Calculations on PtSrBa (I4mm, no. 107) (lattice parameters set to BaSrCu values) with r2SCAN+rVV10 yield a DOS within ~0.2 eV of EF of 0.585 states/eV per atom.

With DFT-PBEsol, we obtain for In₂MnZr₆ (P6̄2m, no. 189) a DOS within ~0.2 eV of EF of 0.985 states/eV per atom, a modulus of rigidity (Hill average) of 40.74 GPa, a Hill-averaged Young's modulus of 108.2 GPa, a second-order elastic constant C11 of 162.8 GPa, a second-order elastic constant C12 of 82.94 GPa and a second-order elastic constant C13 of 74.31 GPa.

Calculations on CdLaSi₂ (P3̄m1, no. 164) with optPBE-vdW yield a DOS within ~0.2 eV of EF of 0.408 states/eV per atom.

Calculations on MoSnS₄ (Cm, no. 8) (+4.5% biaxial strain parallel to (100)) with DFT (LDA) yield a DOS within ~0.2 eV of EF of 0.409 states/eV per atom, a strain-induced change in total energy of 32.00 meV per atom and a mean in-plane stress (negative in compression) of 5.328 GPa.

Calculations on TaHf₂Se₃Te₃ (P3m1, no. 156) with r2SCAN+D3(BJ) yield a DOS within ~0.2 eV of EF of 0.392 states/eV per atom.

Calculations on AlCuPt₂Co₂ (P4mm, no. 99) with DFT-PBEsol yield a DOS within ~0.2 eV of EF of 0.802 states/eV per atom, a degree of spin polarisation around EF of -39.51 %, a modulus of rigidity (Hill average) of 89.34 GPa, a Hill-averaged Young's modulus of 234.6 GPa, a second-order elastic constant C11 of 360.3 GPa and a second-order elastic constant C12 of 112.9 GPa.

Calculations on infinite-layer CuSrO₂ (-1.6% biaxial strain parallel to (001)) with DFT (LDA) yield a DOS within ~0.2 eV of EF of 0.162 states/eV per atom, an average Fermi velocity of 7.180 10⁵ m/s, a strain-induced change in total energy of 8.522 meV per atom and a mean in-plane stress (negative in compression) of -7.047 GPa.

With DFT (r2SCAN), we obtain for ZnAlB4 (P6/mmm) (on the lattice of MgAlB4) a DOS within ~0.2 eV of EF of 0.124 states/eV per atom.

With rSCAN, we obtain for IrAl6Si2 (P-62m) a DOS within ~0.2 eV of EF of 0.179 states/eV per atom.

With hybrid DFT (HSE06), we obtain for MoHfN₂ (Pnnm, no. 58) a DOS within ~0.2 eV of EF of 0.328 states/eV per atom.

Calculations on Zn₂CuAl (P6₃/mmc, no. 194) with HLE17 yield a DOS within ~0.2 eV of EF of 0.304 states/eV per atom.

Calculations on B2 TiCu (Pm-3m) with TPSS (remark: doubtful: a missing or small moment may come from starting with too little spin, or none) yield a DOS within ~0.2 eV of EF of 1.879 states/eV per atom and an average Fermi velocity of 1.975 10⁵ m/s.

Calculations on Cr3Si-type V₃Ge (uniaxially strained by +2.4% along [110]) with DFT (LDA) yield a DOS within ~0.2 eV of EF of 1.447 states/eV per atom, a strain-induced change in total energy of 1.665 meV per atom and a uniaxial stress (tension positive) of 3.908 GPa.

Calculations on TaZr₂B₆ (P6/mmm, no. 191) with DFT (LDA) yield a DOS within ~0.2 eV of EF of 0.195 states/eV per atom.

Calculations on TaZrSi (P6̄2m, no. 189) (lattice parameters set to ZrMoSi values) with hybrid DFT (HSE06) yield a DOS within ~0.2 eV of EF of 0.847 states/eV per atom.

With DFT (r2SCAN), we obtain for dicalcium cuprate (Immm, no. 71) (+2% biaxial strain parallel to (100)) a DOS within ~0.2 eV of EF of 0.119 states/eV per atom, a strain-induced change in total energy of 11.14 meV per atom and a mean in-plane stress (negative in compression) of 6.928 GPa.

Calculations on BaLaNi2Bi2 (P-3m1) with hybrid DFT (HSE06) yield a DOS within ~0.2 eV of EF of 0.305 states/eV per atom.

With DFT-PBEsol, we obtain for BeLiAs (P6₃/mmc, no. 194) a DOS within ~0.2 eV of EF of 0.115 states/eV per atom.

With SOGGA, we obtain for Pt₃Ti₂ (C2/m, no. 12) a DOS within ~0.2 eV of EF of 0.817 states/eV per atom.

With DFT-PBEsol, we obtain for InB₃As₄ (R3m, no. 160) (at 10 gigapascals) a DOS within ~0.2 eV of EF of 0.201 states/eV per atom.

Calculations on FeCrV₄ (P4/mmm, no. 123) with LDA (VWN) yield a DOS within ~0.2 eV of EF of 0.698 states/eV per atom.

Calculations on ThCr2Si2-type Rh₂SrAs₂ (uniaxially strained by +3.6% along [001]) with DFT (r2SCAN) yield a DOS within ~0.2 eV of EF of 0.538 states/eV per atom, a strain-induced change in total energy of 4.138 meV per atom and a uniaxial stress (tension positive) of 2.117 GPa.

Calculations on FeSr₂O₃ (Immm, no. 71) with optB86b-vdW yield a DOS within ~0.2 eV of EF of 0.462 states/eV per atom, a degree of spin polarisation around EF of -78.39 % and a largest atomic spin magnetic moment of 2.381 μB. In experiments on FeSr2O3 (phase not stated), the ordered moment is 3.1 μB (for Fe).

With hybrid DFT (HSE06), we obtain for NbW₂ (Cmmm, no. 65) (lattice parameters set to W₂Re values) a DOS within ~0.2 eV of EF of 0.346 states/eV per atom.

With HSE03, we obtain for CsCl-type InLa (Pm-3m) a DOS within ~0.2 eV of EF of 0.352 states/eV per atom and an average Fermi velocity of 4.875 10⁵ m/s.

Calculations on Au₈Ni (I4/mmm, no. 139) with WC yield a DOS within ~0.2 eV of EF of 0.387 states/eV per atom.

Calculations on GdSnC (P4/nmm) with PBEsol+SOC yield a DOS within ~0.2 eV of EF of 0.597 states/eV per atom, a largest atomic spin magnetic moment of 6.670 μB and a maximum absolute site-resolved orbital moment m_orb of 0.021 μB.

With hybrid DFT (HSE06), we obtain for AlZn₃Sc₄ (R3̄m, no. 166) a DOS within ~0.2 eV of EF of 0.529 states/eV per atom.

With DFT (r2SCAN), we obtain for PtIr (P4/nmm, no. 129) a DOS within ~0.2 eV of EF of 1.084 states/eV per atom, an average Fermi velocity of 4.648 10⁵ m/s, a modulus of rigidity (Hill average) of 130.8 GPa, a Hill-averaged Young's modulus of 344.7 GPa, a second-order elastic constant C11 of 533.1 GPa and a second-order elastic constant C12 of 193.1 GPa.

Calculations on SnZr₆Zn (P6̄m2, no. 187) with MS-B86bl yield a DOS within ~0.2 eV of EF of 0.838 states/eV per atom.

Calculations on NbIr4 (I4/m) with LDA (VWN) yield a DOS within ~0.2 eV of EF of 0.827 states/eV per atom.

Calculations on nickel nitride (P6₃22, no. 182) with DFT (LDA) yield a DOS within ~0.2 eV of EF of 0.597 states/eV per atom.